Q: What does r2SCAN give for an In atom (bonded to 6 O; 3.18 Å from the defect) at interstitial H (charge -1; as a hydroxyl; nearest metals Zn at 2.1 Å, In at 2.5 Å, In at 2.5 Å, In at 2.6 Å and In at 3.2 Å) in amorphous indium zinc oxide with an atomic In:Zn ratio of 5:1 (remark: not checked against measurements; a learned potential made the glass; it may ionize in a larger cell; metals trap two of the electrons, and in HSE06 such forms are almost never as stable as charge +1; without the cell's charged background, about 0.2 eV higher per unit of positive charge; with the core hole its sign may differ)?
A: The initial-state In 1s core-level shift (CLS) from the mean In binding energy in the defect-free film is -0.04 eV and the initial-state contribution to the In 1s binding energy shift, referenced to the same atom with no defect present is 0.13 eV.